Formula, Space group, Case, Theory, Remark, Result
ZrBr₄, "P2/c, #13", +1.5% biaxial strain parallel to (001), optB86b-vdW, "doubtful: the k-points may have missed a band edge, or a crossing of bands", CBM effective mass 3.17 m_0
Fe₅NiO₈, "R3̄m, #166", +1% biaxial strain parallel to (0001), DFT-PBE, not the ground state; doubtful, density of states within about 0.4 eV of the Fermi energy 1.038 states/eV per atom